[DD-PBE0 on HSE06 geometries] quartz (silica) [P3₂21], Ge_{Si}–Cuᵢ pair, charge +2, spin 1/2, about C1 symmetry, nucleus: Si with 4 O at 1.57 to 1.69 Å, 2.75 Å from the atom with the most spin (remark: the isotropic part lacks core polarization): isotropic hyperfine constant a(²⁹Si) = 2.78 MHz, anisotropic part b of the silicon-29 hyperfine interaction (where A∥ = a + 2b) = -0.58 MHz
[ωB97M-V/SMD//B3LYP-D4] the aqueous cleavage of the Si-Ge bond of SiH2(OH)-GeH3 (a cluster model of SiGe) by water (helped by NH3), 3 further explicit waters, etchant at 1 mol/L, associative path (remark: this method missed its lab check; the change with temperature is unreliable; ωB97M-V's barriers for Ge and SiGe are far above those from measured etch rates): Gibbs energy of activation at 80 °C taken as the largest increase from the reactants or any preceding minimum = 59.5 kJ/mol, log10 of the per-bond transition state theory rate in s⁻¹ at 80 °C in 1 M etchant = 4.1
[DD-RSH-CAM] B-niobium pentoxide [C2/c], In_{Nb} defect: (0/-1) defect level above the top of the valence band = 1.61 eV, (0/-1) defect level below the bottom of the conduction band = 3.21 eV
[HSE06 ΔSCF on r²SCAN geometries] monoclinic zirconia, C_{O}–Nb_{Zr} pair, charge -1, on the O site with 4 Zr at 2.15 to 2.27 Å, atom: Nb with 1 C at 1.93 Å and 6 O at 2.03 to 2.28 Å, part of the defect (remark: such values missed their lab check, which had only other elements): Nb 3d core-level shift with respect to Nb_Zr in the +1 charge state = -2.41 eV
[LDA on r²SCAN+rVV10 geometries] substrate-free HfO₂ film 5 cation layers thick, cut parallel to the (211) plane of the antipolar Pbca crystal, +1.5% biaxially strained bare slab, indexed to a 10.0 × 5.2 × 5.0 Å cell (remark: not checked against measurements; it may have no barrier to the lower form; only metastable): E_surf (mean of both faces, relative to the equally strained crystal) = 1.61 J/m2, formation energy from unstrained monoclinic (P21/c) bulk = 528.6 meV per cation, absolute vacuum-level difference between the two surfaces = 0.00 eV
[r2SCAN meta-GGA] ScAl₇N₈ (scandium aluminum nitride) [Cm], Mn_{Sc} defect, atomically ordered alloy: unpaired electron count at charge +2 = 2, unpaired electron count at charge +1 = 3, unpaired electron count at charge 0 = 4, unpaired electron count at charge -1 = 5, Mn local moment for q = +2 (PAW sphere) = 1.97 μB, Mn local moment for q = +1 (PAW sphere) = 2.77 μB
[RPBE ΔSCF on r²SCAN+rVV10 geometries] Ru(0001) with a quarter monolayer of atomic oxygen adsorbed at hcp hollows in a (2×2) arrangement, C atom (bonded to 3 H and N; C-N 1.46 Å) of intact adsorbed SiH2(NMe2)2, coverage = 0.99/nm2 (remark: its lab check passed, but had no case like this; at best metastable, as a reacted form is lower; a bond of the surface opens): EB(C 1s) (EF = 0, calibrated to one experimental line) = 285.08 eV
[r²SCAN+rVV10] ZrN(100) from a bare start, with 4.8 N per nm² substituted, each by 3 Cl, surface area of 0.84 nm² per cell (remark: a rebuilt layer, which a real surface needn't reach): number of cleaved back bonds in the supercell = 2
[BEEF-vdW on rev-vdW-DF2 geometries] clean rhenium (0001) surface, ordered monolayer of the thiol C10H5F17S (R-SH → RS* + ½ H2, R = 1H,1H,2H,2H-perfluorodecyl) (remark: this kind of calculation missed its lab check): SAM packing density with the lowest energy per adsorbate (2.54 vs 3.05 vs 3.81) = 3.05 molecules/nm²
[r2SCAN meta-GGA] diamond (carbon), Mg_{C}–O_{C} pair, most stable geometry for each charge state: lowest principal value of the force dipole tensor at defect charge q = -2, Fermi level at the top of the valence band (positive when it dilates the crystal) = 17.7 eV, intermediate principal double-force moment of the defect (elastic dipole, positive = expansive), charge -2, Fermi level at the top of the valence band = 29.0 eV, highest principal component of the elastic dipole tensor, P_max (charge state -2, Fermi level at the valence band maximum, positive for expansion of the host) = 60.3 eV
[r2SCAN meta-GGA] pentatitanium trisilicide (Ti₅Si₃) [P6₃/mcm], C bound to the Si vacancy, C adjacent to 6 Ti (remark: not checked against measurements): ZPE-uncorrected E_bind(C_i–vacancy) with attraction taken as positive = 0.28 eV, Eb of interstitial C to the vacancy (with ZPE, Eb > 0 for attraction) = 0.28 eV
[r²SCAN-D4//ωB97X-D3(BJ)] reactant complex of the gas-phase ligand exchange MoH2Cp2 + Al(N(CH3)2)3 → MoH(N(CH3)2)Cp2 + AlH(N(CH3)2)2, spin singlet (remark: not checked against measurements): ΔH(298 K) relative to separated reactants = -51.3 kJ/mol